First-principles data

Calculations on rhombohedral BePbAsP (space group R3m, No. 160) with PBE (remark: doubtful: it includes the strain energy of another functional's geometry) yield an excess enthalpy over a mechanical mixture of R3m BePbAs$_{2}$ and R3m BePbP$_{2}$ of 24.59 meV atom⁻¹.